First-principles data

- monoclinic Ag(C6H4N2)2(NO3) (C2, #5): r²SCAN+rVV10 shortest C–H distance 1.08 Å, shortest C–N distance 1.16 Å, shortest O–N distance 1.25 Å, first-neighbor distance r(C–C) 1.38 Å, shortest Ag–N distance 2.20 Å
- rhombohedral Np3MnRb2S8 (R3m, #160): r²SCAN+rVV10 shortest Mn–S distance 2.60 Å, shortest Np–S distance 2.68 Å, shortest Rb–S distance 3.08 Å
- orthorhombic Ga5Ni4La2 (Fmmm, #69): r²SCAN shortest Ni–Ga distance 2.42 Å, shortest La–Ni distance 3.03 Å
- monoclinic AmCl3·6H2O (P2/c, #13): r²SCAN+rVV10 shortest O–H distance 0.97 Å, shortest H–Cl distance 2.15 Å, shortest Am–O distance 2.43 Å
- UCuGa (P63/mmc): r²SCAN shortest Cu–Ga distance 2.67 Å, first-neighbor distance r(U–U) 2.86 Å
- orthorhombic AlZnAuNb (Pmmm, #47): r²SCAN shortest Au–Zn distance 2.78 Å, shortest Nb–Al distance 2.78 Å
- trigonal Ce2PO2 (P-3m1, #164): r²SCAN shortest Ce–O distance 2.36 Å, shortest Ce–P distance 2.95 Å
- LaYNiCu (Amm2): r²SCAN shortest Ni–Cu distance 2.64 Å, shortest Y–Ni distance 2.86 Å, shortest La–Cu distance 2.95 Å
- tetragonal Al4RuCo3 (P4/mmm, #123): r²SCAN shortest Co–Al distance 2.46 Å, shortest Ru–Al distance 2.54 Å
- orthorhombic Hf2CeLiN4 (Cmcm, #63): r²SCAN shortest Li–N distance 1.89 Å, shortest Hf–N distance 2.14 Å, shortest Ce–N distance 2.43 Å
- hexagonal Mo3Ag2OSe6 (P-62m, #189): r²SCAN shortest O–Se distance 2.28 Å, shortest Ag–Se distance 2.52 Å, shortest Mo–Se distance 2.52 Å
- tetragonal FeBaRb2O4 (I-4, #82): r²SCAN+U shortest Fe–O distance 1.80 Å, shortest Ba–O distance 2.54 Å, shortest Rb–O distance 2.77 Å
- orthorhombic Ta2RaO6 (Pbam, #55): r²SCAN shortest Ta–O distance 1.91 Å, shortest Ra–O distance 2.77 Å
- tetragonal Ca2Sr2Ba (P4/mbm, #127): r²SCAN shortest Sr–Ca distance 3.92 Å, first-neighbor distance r(Ba–Ba) 4.39 Å
- trigonal Ti3TeCl7 (P3m1, #156): r²SCAN+U+rVV10 shortest Ti–Cl distance 2.44 Å, shortest Ti–Te distance 2.74 Å
- BiSF (P3m1): r²SCAN+rVV10 shortest Bi–F distance 2.42 Å, shortest Bi–S distance 2.75 Å